DFT results

Formula	Symmetry	System	Theory	Remark	Result	measured
CsRbTeSe4	Cm	Te_Se× defect (site 1 of 2), 28 atoms/cell	r²SCAN	-	computed widest band gap in the vicinity of the Fermi level 1.215 eV; computed energy of the lowest unoccupied state relative to the highest occupied state 1.215 eV	-
NiAs-type CrTe (10-10) surface	-	d_slab = 7.1 Å	PBE	-	magnetic moment 1.99 Bohr magnetons per atom	-
rhombohedral Bi	R-3m	-	PBE	-	lattice constant a 4.592 Å; cell length c 12.10 Å; density ρ 9.428 g cm⁻³; mean NN distance 3.111 Å; closest atom–atom distance 3.111 Å	a = 4.546, c = 11.862 Å (rhombohedral, 298 K, hexagonal axes), density = 9.8 g/cm³ (rhombohedral, 298 K)
AgTlI2	I4/mcm	-	r²SCAN	doubtful: it includes the strain energy of another functional's geometry	ΔH_f -0.63 eV/atom	-
TaTi3Si4	Pmmm	Zr_Ti defect (site 2 of 3), 1 of 12 replaced	r²SCAN	-	substitution energy 0.12 eV	-
NbSnS4	P2/m	neutral Sn-on-S antisite (next to 2 Nb and 1 Sn), 24-atom cell, from the pure elements	optB88-vdW	-	ΔE_f 0.52 eV	-
Al2InN3	Cmc21	Al_In× defect, 48-atom supercell, elemental reference states	r²SCAN+D3(BJ)	doubtful: it includes the strain energy of another functional's geometry	ΔE_f -2.20 eV	-
TaWSSe3	P3m1	neutral Ta vacancy, 24-atom cell	PBE+D3(BJ)	-	average outward relaxation of the first-neighbor shell around the defect 0.033 Å; maximum host-atom displacement 0.144 Å	-
PbSbAsO6 (11-20) surface	P312	d_slab = 7.8 Å	PBE	-	valence band maximum below the vacuum level 7.21 eV	-
L21 NbRu2Al (110) surface	-	d_slab = 6.6 Å	PBEsol	-	density of electronic states g(E) within roughly 0.2 eV on either side of the Fermi level 0.811 states/eV per atom	-
Ca2GeO4	P21/c	Cl substituting for O (site 2 of 4), 1 in 16	PBEsol	-	substitution energy 3.56 eV	-
NaBiS2	R-3m	(11-20) surface, 6.1 Å film	PBE	-	valence band maximum below the vacuum level 4.55 eV	-
Sc2InY2N5	Immm	(010) surface, 7.0 Å film	PBEsol	-	mean NN distance 2.255 Å; film thickness (nucleus to nucleus) 4.712 Å; closest atom–atom distance 2.200 Å	-
SiO2	-	(0001) slab, ~7 Å thick, outermost O replaced by Se	PBEsol	-	valence band maximum below the vacuum level 6.46 eV	-
Mg2SnCdSe4	P4/mmm	Al_Cd defect, 1 of 4 replaced	PET-OMat-S (machine-learned potential)	-	substitution energy -0.13 eV	-
Sc2PtZn	-	(110) slab, ~9 Å thick, outermost Sc replaced by Mg	PBE	-	density of electronic states g(E) within roughly 0.2 eV on either side of the Fermi level 0.513 states/eV per atom	-
Pt2Al3	P-3m1	V_Al× defect (6-fold site), Al-rich environment, 45 atoms per supercell	PET-MAD-S 1.6 (machine-learned potential)	-	ΔE_f 2.30 eV	-
ScTaGaAl (110) surface	Pmm2	d_slab = 7.1 Å	MACE-MPA-0 (machine-learned potential)	-	specific surface energy 1.42 J/m^2	-
WMo2ReS8	Pm	-	PET-MAD-S 1.6 (machine-learned potential)	doubtful: it includes the strain energy of another functional's geometry	ΔH_f -0.84 eV/atom	-
bcc Fe	Im-3m	neutral Fe vacancy, 32-atom cell	r²SCAN	-	density of electronic states g(E) within roughly 0.4 eV on either side of the Fermi level 0.729 states/eV per atom; spin polarisation near the Fermi level -39.36 %; total spin magnetic moment of the cell 79.39 Bohr magnetons; largest local spin magnetic moment μ_spin 2.792 Bohr magnetons	-
BiSbTe2Se	R3m	free-standing 2D crystal, 1 monolayer	PBE+D3(BJ)	doubtful	electron affinity (EA) 4.67 eV	-
FePt2Ni	Pmmm	-	PET-OMat-S (machine-learned potential)	-	softest optical mode frequency at q = 0 (negative if unstable) 90.41 cm^-1	-
Ta3ZrNb2N3	Cm	-	TPSS	-	density of electronic states g(E) within roughly 0.4 eV on either side of the Fermi level 0.338 states/eV per atom	-
Si6CN7	Pm	intermediate defect pair	PBE+D3	-	total spin magnetic moment of the cell 2 Bohr magnetons; largest local spin magnetic moment μ_spin 0.850 Bohr magnetons	-
TaW6	I4/mmm	-	PBE	-	mean atomic volume 16.4 Å3/atom	-
Ti2AlC MAX phase	-	V_C× defect, 32-atom supercell, elemental reference states	PBEsol	-	ΔE_f 3.06 eV	-
BiSbI6	-	free-standing 2D crystal	PET-OMat-S+D3(BJ) (machine-learned potential)	-	mean in-plane stiffness (2D Young's modulus) 13.16 N/m	-
Ga2SeS	P-6m2	Se_S× defect, 32 atoms/cell	PBE+D3	-	computed widest band gap in the vicinity of the Fermi level 1.092 eV; computed energy of the lowest unoccupied state relative to the highest occupied state 1.092 eV	-
MnFeB2	-	(100) slab, ca. 7 Å thick, in the ordered crystal's own setting, outermost Fe sites occupied by Os	r²SCAN	-	workfunction 4.89 eV	-
TaMoC2	P-6m2	neutral Mo vacancy, 36-atom cell, from the pure elements	PET-MAD-S 1.6 (machine-learned potential)	-	ΔE_f 5.69 eV	-
K2ClBr (11-20) surface	R-3m	d_slab = 6.6 Å	LDA	-	valence band maximum below the vacuum level 5.73 eV	-
CoNiGeSi (010) surface	Pmc21	d_slab = 17.8 Å	PBE	-	density of electronic states g(E) within roughly 0.2 eV on either side of the Fermi level 0.380 states/eV per atom	-